{"formula": "the gas-phase ion-pair formation e⁻ + SiCl(NCO) → SiCl⁺ + NCO⁻ + e⁻", "xc": "r2SCAN-D4//ωB97X-D3(BJ)", "remark": "not checked against measurements", "thermochemical threshold energy at 0 K [eV]": 8.75}
{"formula": "S_Al substitutional defect at the Σ3 (112)[1-10] symmetric tilt GB in Al₃Sc (L1_2)", "case": "one impurity atom per 1.64 nm²", "xc": "PBEsol", "remark": "not checked against measurements; the cut leaves faces that lie above the crystal's plain ones", "Rice-Wang change in the work of separation per solute atom (negative if embrittling) (solute at its most stable site on either fracture surface) [eV]": -1.46}
{"formula": "amorphous InGaZnO₄ generated with a cooling rate of 270 K/ps", "case": "O atom (of a hydroxyl; neighbours Zn at 1.95 Å (which has 4 O), Zn at 2.24 Å (5 O), In at 2.25 Å (6 O); H at 0.967 Å; 0.97 Å from the defect) at interstitial H (charge -1; as a hydroxyl; nearest metals Zn at 2.4 Å, Zn at 2.4 Å, In at 2.5 Å, Ga at 2.6 Å and In at 2.6 Å)", "xc": "HSE06 on r2SCAN geometries", "remark": "such values missed their lab check; a learned potential made the glass; metals trap two of the electrons, and in HSE06 such forms are almost never as stable as charge +1", "quadrupole coupling C_Q of ¹⁷O [MHz]": -6.23, "field-gradient asymmetry η": 0.28}
{"formula": "a bilayer of MoSSe (S-Mo-Se from the bottom) on MoSe2 in AbA AcA stacking", "case": "sites lettered from the bottom, anions in capitals, strained to a common lattice", "xc": "rev-vdW-DF2", "remark": "not checked against measurements; sensitive to the choice of valence shells", "energy relative to AbA BaB stacking [meV per unit cell]": 74.28, "interlayer spacing between the facing atomic planes [Å]": 3.662}
{"formula": "WC", "sg": "P-6m2", "case": "free-standing 1.28 nm thick (0001) film, 9 atomic layers, both faces W-terminated", "xc": "r²SCAN", "relaxed interlayer spacing (layers 1 and 2 from the top) [Å]": 1.355, "relaxed interlayer spacing (layers 2 and 3 from the top) [Å]": 1.443, "relaxed interlayer spacing (layers 3 and 4 from the top) [Å]": 1.416}
{"formula": "gaseous AlMe2(NHtBu)⁻", "case": "doublet, anion of: (tert-butylamido)dimethylaluminium", "xc": "ωB97X-D3(BJ)", "remark": "the ion is at best metastable", "Al-C distance (center to ligand) [Å]": 2.006, "Al-N distance [Å]": 1.859, "C-Al-C angle [degrees]": 112, "smallest C-Al-N angle [degrees]": 105, "largest C-Al-N angle [degrees]": 114}
{"formula": "beta-silicon nitride", "case": "vacancy-Ge pair (V_N–Ge_Si), on N bonded to 3 Si at 1.74 Å on average, magnetization 0 μB per cell at charge -1 and 1 μB per cell at charge -2, not the lowest-energy form at charge -1", "xc": "r²SCAN", "remark": "such energies were too low in their lab check", "vertical emission energy if radiative (electron capture at charge -1) [eV]": 0.08, "vertical photoionization energy (electron release from charge -2) [eV]": 2.00, "vertical emission energy if radiative (hole capture at charge -2) [eV]": 2.99, "vertical photoionization energy (hole release from charge -1) [eV]": 4.91}
{"formula": "monoclinic zirconium dioxide", "sg": "P2₁/c, no. 14", "case": "Li substituting for Zr, charge -3, atom: O with 2 Zr at 1.97 to 2.05 Å and 1 Li at 2.02 Å, 2.0 Å from the defect", "xc": "HSE06 ΔSCF on r2SCAN geometries", "remark": "such values missed their lab check", "core-level O 1s binding-energy shift (relative to the same site in the perfect crystal) [eV]": -1.20, "core-level O 1s binding-energy shift (relative to the mean over O's sites in the perfect crystal) [eV]": -1.45}
{"formula": "the gas-phase dissociation Zr(SH)2 → Zr(SH) + SH", "xc": "PBE0-D3(BJ)//ωB97X-D3(BJ)", "remark": "not checked against measurements; a ground state's spin is unsure", "bond dissociation energy at 0 K [eV]": 4.03}
{"formula": "gaseous CrCl3", "xc": "ωB97M-V//PBE0-D3(BJ)", "energy of the broken-symmetry doublet relative to the quartet [kJ/mol]": 89.3}
{"formula": "Pt(111) with adsorbed H₂ and no other surface species or termination layer", "case": "intact molecule, surface coverage 0.94 nm^-2", "xc": "rev-vdW-DF2", "remark": "the same calculation in r2SCAN+rVV10 missed its lab check; at best metastable, as a reacted form is lower in r2SCAN+rVV10", "adsorption energy (negative if bound) [eV]": -0.06}
{"formula": "amorphous In-Ga-Zn oxide (In:Ga:Zn = 5:1:6)", "case": "O atom (bonded to 1 Ga and 3 Zn; 3.57 Å from the defect) at an O vacancy holding one H (charge -1; as H on metal; the missing O was bonded to 1 In and 3 Zn; nearest metals Zn at 1.6 Å, Zn at 1.8 Å, In at 2.0 Å, Zn at 2.2 Å and Zn at 3.1 Å)", "xc": "r²SCAN", "remark": "such values missed their lab check; a learned potential made the glass; it may ionize in a larger cell; metals trap two of the electrons, and in HSE06 such forms are almost never as stable as charge +1", "quadrupole coupling C_Q of ¹⁷O [MHz]": -3.90, "field-gradient asymmetry η": 0.16}